Calculated properties

Task: estimate the r²SCAN result for a neutral C vacancy (next to 3 Nb and 3 W) in Nb2WAlC2 (P63mc) (48-atom cell, from the pure elements).
Answer: formation energy E_f 0.51 eV

Q: What does HSE give for a neutral helium interstitial (He_i) in CASN (P21, No. 4) (36-atom cell, from the pure elements)?
A: The formation energy E_f is 1.61 eV.